| Compound | Symmetry | Case | Functional | Result |
|---|---|---|---|---|
| Li2SiS3 | #44 | temperature: 300, grain: 20 | Boltzmann equation in r2SCAN | orientation-averaged phonon thermal conductivity at 300 K from r²SCAN Boltzmann transport calculations 13.17 W m-1 K-1; r2SCAN BTE phonon thermal conductivity κ_ph in the direction of poorest heat conduction at 300 K 7.51 W m-1 K-1; max/min LTC anisotropy at 300 K (DFT-r2SCAN + BTE) 3.03; ⟨Γ/ω⟩ (phonon BTE, r2SCAN, 300 K) 1.29 %; ratio of coherence conductivity κ_c to total lattice thermal conductivity κ_L at 300 K (BTE with the r2SCAN functional) 1.42 %; r2SCAN orientationally averaged lattice thermal conductivity κ_lat for 20 nm grains at 300 K 4.4 W m-1 K-1 |
| Mg2InSbTe2 | #156 | - | r2SCAN+rVV10 | ΔH_f -0.71 eV atom⁻¹ |